Calculated properties

When Al2B3Sb5 in R3m, No. 160 is calculated with r2SCAN meta-GGA, the crystal density is 5.133 g/cc, the ⟨d_NN⟩ is 2.377 Å, the a-axis length is 3.960 Å, the cell length c is 49.67 Å and the first-shell ⟨d⟩ at the Sb site is 2.434 Å.
We ran DFT (PBE) on Hf4CuLiS8 in F-43m, No. 216 and found that its crystal density is 6.045 g/cc, its ⟨d_NN⟩ is 2.404 Å, its a-axis length is 10.46 Å and its average distance from the Hf site to its 6 nearest neighbors is 2.573 Å.
When InAl2As2Bi in P3m1, No. 156 is calculated with r2SCAN meta-GGA, the crystal density is 5.312 g/cc, the ⟨d_NN⟩ is 2.569 Å, the a-axis length is 4.238 Å, the cell length c is 10.61 Å and the average distance from the Bi site to its 4 nearest neighbors is 2.772 Å.
When yttrium zirconate pyrochlore (-2.4% biaxial strain in the (001) plane) is calculated with r2SCAN meta-GGA, the crystal density is 5.609 g/cc, the ⟨d_NN⟩ is 2.115 Å, the shortest O nearest-neighbour distance is 2.063 Å, the longest O–neighbour distance in the first coordination sphere is 2.248 Å and the perpendicular strain ε_⊥ along the (001) normal is 1.630 %.
We ran DFT (PBEsol) on CoCuPt in F-43m, No. 216 and found that its crystal density is 12.31 g/cc, its ⟨d_NN⟩ is 2.405 Å, its a-axis length is 5.554 Å and its average distance from the Co site to its 4 nearest neighbors is 2.405 Å.
When BNO4 in P3_121, No. 152 is calculated with r2SCAN meta-GGA, the crystal density is 3.250 g/cc, the ⟨d_NN⟩ is 1.396 Å, the a-axis length is 4.088 Å, the cell length c is 9.404 Å and the average distance from the N site to its 4 nearest neighbors is 1.380 Å.
When Ag8YRb in C2/m, No. 12 is calculated with DFT (PBE), the crystal density is 7.367 g/cc, the ⟨d_NN⟩ is 2.895 Å, the a-axis length is 13.65 Å, the lattice constant b is 4.509 Å, the cell length c is 7.971 Å and the angle β between the conventional lattice vectors a and c is 107.7 deg.
When Mg4GeHfO8 in P3m1 is calculated with DFT (PBEsol), the crystal density is 4.886 g/cc, the ⟨d_NN⟩ is 1.901 Å, the a-axis length is 6.035 Å, the cell length c is 5.132 Å and the average distance from the Hf site to its 4 nearest neighbors is 1.944 Å.
When WZrS4 in P-6m2, No. 187 is calculated with PBE+D3(BJ), the crystal density is 5.788 g/cc, the ⟨d_NN⟩ is 2.484 Å, the a-axis length is 3.329 Å, the cell length c is 12.05 Å and the average distance from the W site to its 6 nearest neighbors is 2.447 Å.
When ordered Ta0.5Nb0.5Al3 in C2/m, No. 12 is calculated with DFT (PBEsol), the crystal density is 5.790 g/cc, the ⟨d_NN⟩ is 2.704 Å, the a-axis length is 9.353 Å, the lattice constant b is 3.827 Å, the cell length c is 7.653 Å and the angle β between the conventional lattice vectors a and c is 114.2 deg.
We ran DFT (PBEsol) on La2RuAlO6 in P4/mmm and found that its crystal density is 7.297 g/cc, its ⟨d_NN⟩ is 2.057 Å, its a-axis length is 3.853 Å, its cell length c is 7.693 Å and its average distance from the Ru site to its 6 nearest neighbors is 1.953 Å.
When TiSnPb2O6 in P4mm, No. 99 is calculated with DFT (PBE), the crystal density is 8.167 g/cc, the ⟨d_NN⟩ is 2.064 Å, the a-axis length is 5.664 Å, the cell length c is 4.290 Å and the shortest distance between lead and a neighbouring atom is 2.547 Å.